Calculated properties

When Au₂Cu (I4/mmm) is calculated with r2SCAN meta-GGA, the cell parameter a is 2.914 Å and the lattice constant c is 10.99 Å.

When the (010) surface of MgZn₃SeTe₃ (Cm) (8.5 Å thick film) is calculated with r2SCAN meta-GGA, the EA is 3.24 eV.

We ran DFT (PBEsol) on a neutral Ag vacancy (next to 6 Ag and 6 In) in Ag5In4 (P-1) (36-atom cell, In-rich) and found that its defect formation enthalpy ΔHf is 0.41 eV.

We ran DFT (PBEsol) on Br on the S site in Ag₂HgGeSTe₃ (Cm) (on 1 of 4 sublattice sites) and found that its ΔE_sub is 0.08 eV.

When the (0001) surface of VCo3 (P63/mmc) (12.0 Å film) is calculated with PBEsol+DMFT, the computed band gap is 0.00 eV.

We ran r2SCAN meta-GGA on CoAg₂Cu₂ (I4/mmm) and found that its volume per atom is 13.8 Å^3/atom.

When ZrTaCSn (P3̄m1) is calculated with r2SCAN meta-GGA, the average DOS within approximately ±0.2 eV of the Fermi level is 0.377 states/eV per atom.

We ran r2SCAN meta-GGA on the (100) surface of HfZrMo (I4mm) (5.0 Å thick film) and found that its E_surf is 1.98 J/m².

When Y₈C₂SeS₃ (C2/m) is calculated with r2SCAN meta-GGA, the average DOS within approximately ±0.4 eV of the Fermi level is 0.477 states/eV per atom and the energy relative to the composition-weighted average of Y₄CS₂ and Y₄CSe₂ in their Cmmm forms is 3.578 meV/atom.

When Ti₃ZnAl₂ (P4/mmm) is calculated with DFT (PBEsol), the bulk modulus K is 121 GPa.

We ran DFT (PBEsol) on the (112̄0) surface of V₄InAlC₂ (P6̄m2) (7.3 Å thick film) and found that its average DOS within approximately ±0.2 eV of the Fermi level is 0.838 states/eV per atom.

We ran HSE06 hybrid DFT on the (100) surface of Cs₃TaO₄ (I4̄2m) (9.2 Å thick film) and found that its computed direct gap Eg,dir is 3.547 eV.

When the (010) surface of WTi₂VC₄ (C2/m) (6.0 Å thick film) is calculated with HSEsol, the E_vac − EF is 4.19 eV.

When Zr₅TiBSb₂ (Amm2) is calculated with PET-OMat-S (machine-learned potential), the polycrystalline shear modulus in the Voigt-Reuss-Hill approximation is 65.58 GPa, the Young's modulus (Voigt–Reuss–Hill average) is 165.4 GPa, the ω_max(Γ) of the simulation cell is 464.4 1/cm, the energy relative to the composition-weighted average of Ti₆BSb₂ and Zr₆BSb₂ in their P6̄2m forms is -9.085 meV/atom, the VRH Poisson's ratio is 0.261 and the longitudinal sound speed in the polycrystalline material is 5.396 km s⁻¹.

We ran DFT (PBEsol) on Hg₃Te₂Se (Pm) and found that its computed band gap is 0.00 eV.

When Mn on the Ta site in TaV₅Rh₂ (P4̄m2) (on 1 of 4 sublattice sites) is calculated with r2SCAN meta-GGA (remark: doubtful), the average DOS within approximately ±0.4 eV of the Fermi level is 0.892 states/eV per atom, the spin polarisation near the Fermi level is 0.63 %, the net magnetic moment of the simulation cell (spin only) is 1.475 μB and the maximum local spin moment is 2.783 μB.

We ran DFT (PBEsol) on Hf₃ZrMo₄Si₄ (Pm) and found that its volume per atom is 16.3 Å^3/atom.

When Mg2CdHgSe4 (P3m1) is calculated with r2SCAN meta-GGA, the cell parameter a is 4.292 Å and the lattice constant c is 13.92 Å.

We ran r2SCAN meta-GGA on a neutral S-on-Se antisite (site 1 of 3) in TaSn₂S₃Se₃ (P3m1) (36-atom supercell, referenced to the pure elements) (remark: doubtful: it includes the strain energy of another functional's geometry) and found that its defect formation enthalpy ΔHf is -0.30 eV.

We ran r2SCAN meta-GGA on Si on the Al site (site 2 of 4) in Ga₂Al₄AsSb₅ (P3m1) (on 1 of 16 sublattice sites) and found that its cell parameter a is 4.311 Å, its lattice constant c is 21.01 Å, its average distance from the impurity site to the 4 nearest atoms is 2.635 Å and its atomic volume change ΔΩ/Ω0 is 0.162 %.

When Sc4InAl2N7 (R-3m) is calculated with HSE06 hybrid DFT, the computed maximum gap around the Fermi energy is 1.831 eV and the computed gap between the highest occupied and lowest unoccupied levels is 1.831 eV.

When Br on the Se site in Cs₂NbSeCl₅ (I4mm) (on 1 of 4 sublattice sites) is calculated with r2SCAN meta-GGA, the net magnetic moment of the simulation cell (spin only) is 1 μB and the maximum local spin moment is 0.718 μB.

When Sb substituting for S in Ag2In2SSe3 (C2) (1 in 4) is calculated with r²SCAN+D3(BJ), the ΔE_sub is 1.99 eV.

We ran DFT (PBEsol) on the neutral S vacancy (4-fold site) in In₅S₈ (I4̄m2) (calculated in a cell of 26 atoms) and found that its average DOS within approximately ±0.4 eV of the Fermi level is 0.232 states/eV per atom.

When a neutral P-on-In antisite in InGa₃P₃As (Amm2) (calculated in a cell of 32 atoms) is calculated with r2SCAN meta-GGA, the average outward movement of the atoms coordinating the defect site is -0.081 Å and the maximum atomic displacement in the host lattice is 0.176 Å.

We ran DFT (PBEsol) on the (101̄0) surface of Sc₄RhInGa₂ (R3̄m) (4.1 Å thick film) and found that its average DOS within approximately ±0.2 eV of the Fermi level is 1.087 states/eV per atom.

We ran HSE06 hybrid DFT on the (010) surface of NaHgSe (C2/m) (10.7 Å thick film) and found that its computed band gap is 2.55 eV.

We ran r²SCAN+SOC on the (100) surface of SrAuCuGe₂ (I4̄m2) (4.3 Å thick film) and found that its E_surf is 0.89 J/m².

We ran r2SCAN meta-GGA on the (112̄0) surface of Co₃Ni₂Ag (P6̄m2) (7.6 Å thick film) and found that its magnetic moment is 1.19 μ_B/atom.

When Au on the Ag site (site 2 of 2) in Ag₃PSe₄ (Pmn2₁) (on 1 of 12 sublattice sites) is calculated with AM05 (remark: doubtful: it includes the strain energy of another functional's geometry), the ΔE_sub is 0.28 eV.

When GaAl₂PSb₂ (P1) is calculated with r2SCAN meta-GGA, the cell parameter a is 4.194 Å, the cell parameter along the b axis is 7.276 Å and the lattice constant c is 11.08 Å.

We ran HSE06 hybrid DFT on Si on the P site in zirconium diphosphate (Pnnm) (on 1 of 8 sublattice sites) and found that its ΔE_sub is 1.52 eV.